PbRuO4 [P-421m], (100) surface, 7.1 Å film; DFT-PBEsol; surface energy γ 0.5 J m-2
SnSiO4 [Cmmm]; DFT-r2SCAN; V/N 10 Å³/atom
beta-gallium(II) sulfide [#194], 2D form, 1 layer; DFT (LDA); calculated minimum direct band gap 2.520 eV [measured: bulk GaS (P63/mmc): smallest direct gap 2.83 eV (single crystal, 298 K, peak position, possibly excitonic, reflection peak)]
Sc$_{3}$AlInN$_{5}$ [#8]; DFT-r2SCAN; formation energy -1.5 eV per atom
delafossite CuInO2 [R-3m], neutral In interstitial, 28-atom cell, from the pure elements; MACE-MPA-0 (machine-learned potential); formation energy E$_{f}$ 2.1 eV
AuGe$_{2}$, (311)-oriented film, about 8 Å thick, with Al for the outermost Ge; DFT-PBE (remark: doubtful); electronic density of states near the Fermi level (within about 0.2 eV) 0.438 states/eV per atom
silver(001) surface [#225], 10.1 Å film; vdW-DF; surface energy γ 0.8 J m-2 [measured: Ag (Fm-3m): mean surface energy 1.13 J/m²]
niobium pentoxide(010) surface [#59], 19.5 Å film; DFT-r2SCAN; surface energy γ 0.8 J m-2
MoSTe [#164], 2D form, 1 layer; DFT (LDA) (remark: doubtful); E$_{vac}$ − E$_{VBM}$ 4.6 eV
half-Heusler MnPtSb(110) surface, 6.6 Å film; DFT-PBEsol; E$_{vac}$ − E$_{F}$ 4.4 eV
magnesium silver antimonide [#119], S replacing Sb, under +1.2% of biaxial strain in the (001) plane, 1 in 8; DFT-PBEsol; electronic density of states near the Fermi level (within about 0.4 eV) 0.184 states/eV per atom
VTaO$_{4}$ [#65]; DFT-PBE; cell parameter a 6.626 Å; unit-cell edge length b 6.751 Å; c-axis length 3.040 Å; crystal density 7.226 g/cm³; average distance from each atom to its closest neighbor 2.003 Å; minimum nearest-neighbour distance 1.996 Å